Computed values

r2SCAN run on Ta8RbB2Te8 (No. 31) finished: theoretical bandgap = 0.00 eV
HSE06 run on NaInTe2 (R-3m) finished: theoretical bandgap = 0.53 eV
r2SCAN run on CdBe2Se3 (Fdd2) finished: theoretical bandgap = 2.90 eV
r2SCAN run on ZnMo3Si5 (No. 43) finished: theoretical bandgap = 0.00 eV
HSE06 run on YCaPS (No. 59) finished: theoretical bandgap = 1.02 eV
r²SCANh run on Ir11Ag12AsS24 (No. 164) finished: theoretical bandgap = 0.80 eV
HSEsol run on S4O11 (P1) finished: theoretical bandgap = 4.17 eV
r²SCANh run on NbTi7Mg31CuN32 (No. 1) finished: theoretical bandgap = 1.81 eV
HSE06 run on CoSiN2 (No. 122) finished: theoretical bandgap = 3.12 eV
HSE06 run on Sc4SiS2 (Cmcm) finished: theoretical bandgap = 0.00 eV
HSE06 run on BiSiBO5 (P31) finished: theoretical bandgap = 5.22 eV
HSE06 run on Ru2Ba5O9I2 (No. 160) finished: theoretical bandgap = 2.80 eV